Computed values

Ba3Sc2O7 (space group I4/mmm, no. 139) by r²SCAN → average Bader charge of Ba 1.56 e, average Bader charge of Sc 2.06 e, average Bader charge of O -1.26 e